crystal; case; theory; remark; result
amorphous In-Zn oxide (In:Zn = 1:2); "Zn atom (bonded to 4 O; 3.74 Å from the defect) at an O vacancy holding two H (charge 0; as two H on metals; the missing O was bonded to 1 In and 3 Zn; nearest metals Zn at 1.9 Å, Zn at 2.0 Å, In at 2.1 Å, Zn at 2.7 Å and Zn at 2.9 Å)"; r²SCAN; "such values missed their lab check; a learned potential made the glass"; "nuclear quadrupole coupling constant C_Q of ⁶⁷Zn 17.1 MHz; quadrupolar asymmetry parameter ηQ 0.12"
amorphous In-Zn oxide (In:Zn = 1:5); "Zn atom (with a share of the trapped electrons; neighbours O at 1.96, 1.96 and 2.13 Å; nearest metal In at 2.61 Å; 4.0 Å from the defect) at interstitial H (charge -1; as a hydroxyl; nearest metals Zn at 2.3 Å, Zn at 2.3 Å, Zn at 2.5 Å, Zn at 2.5 Å and In at 2.6 Å)"; r²SCAN; "such values missed their lab check; a learned potential made the glass; it may ionize in a larger cell; metals trap two of the electrons, and in HSE06 such forms are almost never as stable as charge +1"; "nuclear quadrupole coupling constant C_Q of ⁶⁷Zn 17.7 MHz; quadrupolar asymmetry parameter ηQ 0.57"
amorphous Ga-Zn mixed oxide with a molar Ga-to-Zn ratio of 1:5; "Zn atom (bonded to 4 O; 3.96 Å from the defect) at an O vacancy with one H 2.5 Å away (charge -1; as H on metal; the missing O was bonded to 1 Ga and 3 Zn; the metals nearest to the vacant site are Ga at 1.6 Å, Zn at 1.6 Å, Zn at 1.7 Å, Zn at 2.5 Å and Ga at 3.2 Å)"; r²SCAN; "such values missed their lab check; a learned potential made the glass; metals trap two of the electrons, and in HSE06 such forms are almost never as stable as charge +1"; "nuclear quadrupole coupling constant C_Q of ⁶⁷Zn -13.2 MHz; quadrupolar asymmetry parameter ηQ 0.41"
amorphous Ga-Zn mixed oxide with a molar Ga-to-Zn ratio of 1:2; "Zn atom (bonded to 4 O; 3.44 Å from the defect) at an O vacancy with one H 3.9 Å away (charge -1; as H on metal; the missing O was bonded to 1 Ga and 3 Zn; the metals nearest to the vacant site are Zn at 1.5 Å, Zn at 1.6 Å, Zn at 1.8 Å, Zn at 2.0 Å and Zn at 3.3 Å)"; HSE06 on r²SCAN geometries; "such values missed their lab check; a learned potential made the glass; metals trap two of the electrons, and in HSE06 such forms are almost never as stable as charge +1; the sign means little, as η is near 1"; nuclear quadrupole coupling constant C_Q of ⁶⁷Zn 10.0 MHz